r2SCAN+U gives SrPbCu4O4 [P-1] a bulk modulus K of 57 GPa. r²SCAN gives La2Rh2O7 [Fd-3m] a bulk modulus K of 189 GPa. r2SCAN+rVV10 gives PbSn9O20 [P2/m] a bulk modulus K of 206 GPa. r²SCAN gives Ta6InSb [Pm-3] a bulk modulus K of 190 GPa.